Compound  Symmetry  Case  experiment  Theory  Calculated energy gap [eV]
Zr3Sn  Pm-3m  -  Zr3Sn (A15, Pm-3n): band gap = 0 eV (a metal, no gap)  optB88-vdW  0.00
NaAgF2  C2/m  -  -  evGW0@r2SCAN  4.75
CsRbLi₄I₆  C2/m  -  -  DD-RSH-CAM  5.92
ZnYAl₄  Immm  -  -  HSEsol+SOC  0.00
GeBi₂Te₄  R3̄m  uniaxial [11̄00] strain of -1.2%  unstrained GeBi2Te4 (trigonal, R-3m): band gap = 0.19 eV  r2SCAN+SOC  0.00
SrNi2In2  I4/mmm  -  -  HSEsol  0.00
Li₃TaSe₄  P4̄3m  lattice parameters set to Li₃VSe₄ values  -  rSCAN  2.87
L21 HfCu₂Al  -  -  -  HSE06  0.00
Hf₃Ni₆Zn₂Ga  Immm  -  -  HSEsol  0.00
CN  Pnnm  -4.5% biaxial strain in the (010) plane, other dimensions held  -  r2SCAN  4.60
BaSrCuAs₂  Cmc2₁  -  -  LDA  0.00
Ti₆Rh₂Mn₃Co  I4mm  -  -  r2SCAN  0.00
Cd3PCl3  Pm  -  Cd3PCl3 (phase not stated): optical gap = 2.7 eV (UV-visible absorption)  r2SCAN  1.62
Sc₄SnSiO₄  Cmmm  -  -  HSE06  0.00
NaLiCdO₂  C2/m  (001)-plane biaxial strain: +1.5%  -  PBEsol  1.03
LaCuSn₃  I4mm  -  -  r2SCAN  0.00
B20 CoSi  -  uniaxial [110] strain of -2.4%  -  HSE06  0.00
Cu₂CdSiS₂Te₂  C2  uniaxial [001] strain of -2%  -  HSE06  1.71
TiAuCl₆  P1̄  lattice parameters set to ZrAuCl₆ values  -  HSE06+D3(BJ)  0.85
pyrite PtP₂  -  -  -  rSCAN  1.29
Ag₂ZnSnS₄  I4̄2m  (001)-plane biaxial strain: +1.5%  -  evGW@r2SCAN  1.37
Mg₂LuAg  F4̄3m  lattice parameters set to Mg₂LaAg values  -  MS0  0.00
GaAl2Bi3  Pmn21  on the lattice of GaAl2Sb3  -  vdW-DF3-opt2  0.00
MgZn2WN4  I-42m  -  -  evGW@r2SCAN  4.16